| Formula | System | Theory | Remark | Principal ¹⁷⁷Hf hyperfine value (smallest in size) [MHz] | Principal ¹⁷⁷Hf hyperfine value (middle in size) [MHz] | Principal ¹⁷⁷Hf hyperfine value (largest in size) [MHz] |
|---|---|---|---|---|---|---|
| monoclinic hafnium oxide | S-W pair (S<sub>O</sub>–W<sub>Hf</sub>), charge -1, spin 3/2, on the O site with 3 Hf at a mean 2.08 Å, about C1 symmetry, nucleus: Hf with 7 O at 2.05 to 2.31 Å, 3.13 Å from the atom with the most spin | hybrid DFT (HSE06) | hardly checked against measurements for such a metal; the isotropic part lacks core polarization | 5.68 | 5.95 | 6.21 |